Simulation summary

tetragonal (P42/nmc) HfO2, clamped to the polar phase's (011) plane at 0% biaxial strain, in its own lowest orientation
functional: GGA-PBEsol
remark: the same calculation in r2SCAN+rVV10 missed its lab check
film energy relative to the polar orthorhombic phase (Pca2_1) film: 79.6 meV per formula unit

orthorhombic antipolar HfO2 (space group No. 61, Pbca) containing magnesium on 3.12% of its cation sites and charge-balancing oxygen vacancies on 1.56% of its O sites, epitaxial constraint: polar phase (111), biaxial strain +2%, orientation of lowest energy for this phase, 1 SQS, Hf31MgO63
functional: r²SCAN
remark: not checked against measurements
film energy relative to the polar orthorhombic phase (Pca2_1) film: 0.2 meV per formula unit